Within GGA-PBEsol, a neutral Hf-site vacancy in C15 HfV2 (Fd-3m, no. 227) (supercell of 24 atoms, under vanadium-rich conditions) is found to have an energy of formation of 3.62 eV.
A neutral In-site vacancy (site 1 of 2) in InAl2Sb3 (P1, no. 1) (pure-element reservoirs, 24-atom supercell) was studied in GGA-PBE (remark: doubtful), where its energy of formation equals 2.31 eV.
Within SevenNet-l3i5 (machine-learned potential), neutral antisite Te on the In sublattice (5-fold site) in a sheet of In2Al2Se3Te3 (pure-element reservoirs, 20-atom supercell) is found to have an energy of formation of 1.09 eV.
Within GGA-PBE, a neutral Ca-site vacancy in SrCaGe (Pnma, no. 62) (pure-element reservoirs, 24-atom supercell) is found to have an energy of formation of 2.28 eV.
Within revPBE, a neutral Ti-site vacancy in rutile TiO2 (P42/mnm, no. 136) (supercell of 24 atoms, under oxygen-rich conditions) (remark: doubtful: it includes the strain energy of another functional's geometry) is found to have an energy of formation of 5.37 eV.
A neutral Si vacancy (site 2 of 4) in GeSi2N4 (Pm) (42-atom cell, from the pure elements) was studied in GGA-PBEsol, where its energy of formation equals 11.76 eV.
Within PBE+D3(BJ), the neutral H interstitial in ordered GaSe0.875S0.125 (P1, no. 1) (pure-element reservoirs, 32-atom supercell) is found to have an energy of formation of 1.51 eV.
A neutral Ag vacancy (site 4 of 5) in Ag11CuSn4 (Fmm2) (32-atom cell, from the pure elements) was studied in PET-MAD-S 1.6 (machine-learned potential), where its energy of formation equals 0.43 eV.